Computed values

Within RPBE on r2SCAN geometries, Au diffusion via vacancies in Ir1 O2 [P4₂/mnm] (on Ir's site, paired with a vacancy of Ir) (remark: the same calculation in r2SCAN missed its lab check; a structure wasn't relaxed in its final electronic state) is found to have an activation energy of diffusion at a fixed vacancy concentration of 3.78 eV.
trisilylamine adsorbed on β-Si3N4(0001) with 6.0 OH and 6.0 NH per nm² (coverage 0.67 per nm², intact) was studied in r2SCAN+rVV10 (remark: not checked against measurements; the surface is metastable, as it has a lower form), where its adsorption energy (negative if bound) equals -0.56 eV.
An ordered monolayer of the amine C8H19N (R-NH2 → RNH2*, R = octyl) on bare (100)-oriented ZrN surface was studied in BEEF-vdW on rev-vdW-DF2 geometries (remark: this kind of calculation missed its lab check), where its grafting density σ with minimum energy per molecule (σ = 3.18, 3.82 or 4.77) equals 3.18 molecules/nm².
Within LC-ωPBE-D3(BJ)/SMD//B3LYP-D4 with no outer waters, the aqueous equilibrium [MoO2(C2HO4)2(H2O)] + C2H2O4 ⇌ [MoO2(C2HO4)2(C2H2O4)] + H2O (ligand, in any protonation state: oxalate) (remark: not checked against measurements, and ωB97M-V/SMD's mean absolute error on binding constants is 9.3 log units) is found to have a log K value for the reaction at 25 °C of -3.8.
Within DD-RSH-CAM, Arᵢ in cubic Sc₂O₃ [Ia3̄] (remark: the carriers may be the host's own; a lower state may be missing; the host's gap may be too wide; this method missed its lab check) is found to have an acceptor ionization energy (1−/0) of 6.23 eV, a transition level ε(1−/0) measured down from the CBM of 1.05 eV, a transition level ε(2−/1−) measured from the VBM of 6.54 eV and a transition level ε(2−/1−) measured down from the CBM of 0.74 eV.
Within HSE06 (partly with r2SCAN force constants) + T-matrix and Boltzmann transport, Pb_{Mg} in Mg1 O1 (charge +2, no free-carrier scattering, 1e20 defects/cm³) (remark: the same calculation in r2SCAN missed its lab check on dopants that give free carriers; the defect's scattering is probably a little low) is found to have a reduction in lattice thermal conductivity at 300 K of 37 % and an additional thermal resistivity at 300 K of 11 m K/kW.
A Si_{Hf}-Hᵢ pair in ordered Hf₀.₅Zr₀.₅O₂ [Pc] (polar orthorhombic phase, Hf and Zr in alternate (001) planes, charge 0, spin 1/2, about C1 symmetry, nucleus: Zr with 7 O at 2.09 to 2.31 Å, 3.3 Å from the atom with the most spin) was studied in HSE06 (remark: this charge is never the stable one; the isotropic part lacks core polarization), where its b(⁹¹Zr) (axial hf coupling, A∥ = a + 2b) equals -0.78 MHz.
Within r2SCAN ΔSCF on HSE06 geometries, an As atom (bonded to 1 H at 1.51 Å, 1 As at 2.44 Å, 1 Ga at 2.50 Å and 1 In at 2.71 Å; bonded to the added H; 1.4 Å into the In0.5Ga0.5As from the interface) at a regular As-As bond with added 2 H (charge +2; 1.1 Å into the In0.5Ga0.5As from the interface) in a stack of Al2O3 on As-terminated In0.5Ga0.5As(001) (remark: atoms' shifts narrowly missed their lab check; one small model of the interface; the alloy is an ordered stand-in; atoms move off their sites) is found to have a ΔBE (As 3d, same atom, with defect minus without) of 1.43 eV.
the reactant complex of the gas-phase ligand exchange TiH3Br + BH3 → TiH4 + BH2Br (singlet) was studied in ωB97M-V//ωB97X-D3(BJ) (remark: not checked against measurements), where its relative enthalpy at 298 K (vs. separated reactants) equals -234.3 kJ mol⁻¹.
Within r2SCAN molecular dynamics, one impact of a neutral 25 eV Xe atom on bare Si(100), with buckled dimers (p(2×2)) (incident along the normal, on a line that passes 1.79 Å from Si at the top and 0.84 Å from Si 1.4 Å below the top, slab at 0 K, depths below the host's highest atom, negative above it) (remark: one trajectory, not a mean) is found to have a potential energy change ΔV at 1.3 fs along the trajectory of -0.01 eV, a potential energy change ΔV at 11.6 fs along the trajectory of 0.06 eV, a potential energy change ΔV at 22.3 fs along the trajectory of 0.38 eV, a potential energy change ΔV at 33.2 fs along the trajectory of 1.31 eV, a potential energy change ΔV at 44.5 fs along the trajectory of 3.06 eV and a potential energy change ΔV at 56.5 fs along the trajectory of 5.36 eV.
*Al(CH₃)F₂ → *AlF₂ + *CH₃ on the Al-terminated (100) facet of NiAl was studied in optB88-vdW//rev-vdW-DF2 (remark: the same calculation in rev-vdW-DF2 missed its lab check), where its Ea from the adsorbed reactant equals 0.61 eV and its energy of the activated complex relative to the reactant in the gas phase equals -1.98 eV.
HCOOH adsorbed on Ir(211) precovered with 1.6 (Cp) per nm² (1.82 nm² cell) was studied in optB88-vdW//rev-vdW-DF2 (remark: the same calculation in rev-vdW-DF2 missed its lab check on clean surfaces), where its adsorption energy E_ads (negative = bound) equals -1.08 eV.
RhCl(PF₃)₂* → Rh(PF₃)₂* + Cl* on Rh(111) already carrying 10.2 × 10¹⁴ O adatoms/cm² (1.57 nm² cell) was studied in RPBE//rev-vdW-DF2 (remark: the barrier may be too high, as the path starts above the reactants' lowest state), where its Ea from the adsorbed reactant equals 0.70 eV, its energy of the activated complex relative to the reactant in the gas phase equals 0.58 eV and its change in transition-state energy from the clean surface, with both energies relative to the gas equals 2.19 eV.
Within rev-vdW-DF2, the Ga_Sc defect in the topmost plane of the Sc-terminated (010) surface of ScSi (axes c < a < b) (remark: this method missed its lab check on pure metals; run without spin, though it may be magnetic; reference state: run without spin, though it may be magnetic) is found to have a ΔE_seg (this site minus the equivalent site at 4.8 Å depth) of -1.02 eV.
Within r2SCAN+rVV10 on rev-vdW-DF2 geometries, an ordered monolayer of the thiol C11H22S (R-SH → RS* + ½ H2, R = undec-10-enyl) on bare (111)-oriented nickel surface (5.5 molecules per nm², 2 per cell) (remark: this kind of calculation missed its lab check; such changes were mostly too negative) is found to have a work function shift ΔΦ on coating of -1.28 eV.
Within r2SCAN+rVV10 on r2SCAN geometries, the recoil ejection of Si from the surface of α-cristobalite SiO2(101) with 4.9 single silanols per nm², then modified (OH replaced by Cl: 1.2 per nm²) (kick along the outward normal to the Si atom, which has 4 Si-O bonds to the surface and lies 2.77 Å below the highest atom, 1.63 nm² cell at 0 K) (remark: not checked against measurements) is found to have an unrelaxed removal energy of neutral Si (all atoms fixed) of 21.70 eV.